DFT results

GGA-PBEsol predicts that Ca1 S1 Sb1 Y1 [P4/mmm] has a mean density of states in a window of roughly ±0.2 eV centred on EF of 0.052 states/eV per atom, a G_VRH of 38.85 GPa, a Young's modulus (Voigt–Reuss–Hill average) of 96.15 GPa, an elastic modulus C11 of 106.0 GPa, an elastic modulus C12 of 59.06 GPa and an elastic modulus C13 of 19.59 GPa.

CHGNet 0.3.0+D3(BJ) (machine-learned potential) gives a two-dimensional (2D) nanosheet of ordered Hf0.5Zr0.5Se2 (εxx = +3%, other strain components zero, x ∥ shortest lattice vector) a ΔE vs. the undeformed cell of 2.777 meV per atom and a σ2D (uniaxial, tensile positive) of 0.752 N/m.

WC gives Ni2AgInSb [P3m1] a calculated band gap Eg of 0.00 eV.

revPBE+D3(BJ) gives Ga1 K1 S1 Te1 [R3m] an average electron effective mass of 0.14 m0.

r²SCAN gives Cs2 I6 In1 K1 [Fm-3m] a lattice parameter along the a axis of 12.50 Å, a crystal density of 4.018 g/cm^3, an avg. NN distance rNN of 3.260 Å, a smallest first-neighbour distance of potassium of 3.332 Å and a largest K–ligand distance in the first coordination shell of 3.332 Å.

LDA+SOC predicts that eta-AuSn4 [Ccce] (-0.5% biaxial strain parallel to (001)) has a mean density of states in a window of roughly ±0.2 eV centred on EF of 0.450 states/eV per atom.

GGA-PBE predicts that Ge1 O6 Si1 Zr1 [P2] has a volume of 18.6 A^3/atom.

r²SCAN+rVV10 predicts that Fe1 Mn1 Te2 [P-3m1] (+0.5% biaxial strain parallel to (0001)) has a mean density of states in a window of roughly ±0.2 eV centred on EF of 0.326 states/eV per atom, a degree of spin polarisation around EF of 71.83 % and a maximum atom-resolved spin moment of 3.881 Bohr magnetons.

r²SCAN gives Al2 La1 O6 Y1 [R32] (+2.4% [11-20] uniaxial strain) a static refractive index n(0) averaged over directions of 2.037.

MACE-MPA-0 (machine-learned potential) predicts that Hf1 O6 Ru1 Sr2 [P4/mcc] (-1.2% biaxial strain parallel to (001)) has a ΔE vs. the undeformed cell of 3.147 meV per atom and a mean in-plane stress (negative in compression) of -3.185 GPa.

GGA-PBE gives Al2 B3 N5 [Cm] (-3% biaxial strain parallel to (001)) a volume of 8.5 A^3/atom.

GGA-PBE gives C4 Ta3 V1 [C2/m] a formation energy per atom of -0.59 eV/atom.

GGA-PBEsol predicts that Al2 As4 Ga3 In1 P2 [P1] (-1% [100] uniaxial strain) has an average electron effective mass of 0.08 m0.

PET-OMat-S (machine-learned potential) gives Ge2 Ni3 Pt2 Si3 [P3m1] a formation energy per atom of -0.12 eV/atom.

GGA-PBEsol predicts that Ni1 O2 Zn1 [C2/m] (remark: not the ground state) has a net magnetic moment μ of 0.00 μB/atom.

GGA-PBE gives C4 Cr1 Ta1 Ti2 [Cmmm] a net magnetic moment μ of 0.00 μB/atom.

PBE+D3(BJ) predicts that O1 Sn1 [Pmn2_1] (remark: doubtful) has a unit-cell edge length c of 3.915 Å.

rigid-ion Morse (force field) predicts that Mg6ZnO7 [R-3m] (-1.6% uniaxial strain along [0001]) has a volume of 9.4 A^3/atom.

GGA-PBEsol gives Mn1 O6 Sr2 Ti1 [P4/mmm] (external pressure of 4 GPa) (remark: not the ground state) a maximum atom-resolved spin moment of 2.568 Bohr magnetons.

HSE predicts that HgGeSe2 [Pmn21] (+1.2% biaxial strain in the (001) plane) has a calculated direct band gap of 1.063 eV.

LDA predicts that ordered W0.5Mo0.5N [P3m1] has a mean density of states in a window of roughly ±0.2 eV centred on EF of 0.356 states/eV per atom.

MACE-MPA-0 (machine-learned potential) gives Mg2SnSiP4 [C2] a volume of 23.1 A^3/atom.

GGA-PBE predicts that Al2 Ga1 Sb3 [P3m1] has a bulk modulus B of 48 GPa.

PET-OMAD-S+D3(BJ) (machine-learned potential) predicts that Bi6 Se1 Te5 [P3m1] (-2% biaxial strain parallel to (0001)) has a volume of 30.4 A^3/atom.

PBE+D3(BJ) gives Bi2 Sb2 Se3 Te3 [R3m] (+2% strain along [1-100], no Poisson relaxation) a ΔE vs. the undeformed cell of 2.997 meV per atom and a σ_uniaxial (tensile > 0) of 1.603 GPa.

GW (G0W0@PBE) gives 2H-AlP (+2% [1-100] uniaxial strain) a calculated direct band gap of 3.108 eV. As measured, unstrained AlP (phase not stated) has a smallest direct gap of 3.62 eV (77 K).

r²SCAN predicts that a sheet of Ti2Te2P has a mean density of states in a window of roughly ±0.2 eV centred on EF of 0.397 states/eV per atom.

GGA-PBE gives hexagonal CdTe [P6_3mc] a formation energy per atom of -0.39 eV/atom. Measurements on CdTe (F-43m) find a formation enthalpy of -24.3 kcal/mol (298 K).

GGA-PBE predicts that In1 N4 Sc2 Y1 [I4/mmm] (-0.8% [110] uniaxial strain) has an average transverse strain of 0.180 %.

revTPSS predicts that ordered CdSe0.5Te0.5 [P3m1] has a volume of 32.1 A^3/atom.

GGA-PBEsol predicts that a sheet of AgBiPCl (+1% biaxial strain in its plane) (remark: without LO-TO splitting) has a highest Γ-point phonon frequency of 265 1/cm.

r²SCAN gives Al1 Ce1 Sn1 [I4_1md] a net magnetic moment μ of 0.36 μB/atom.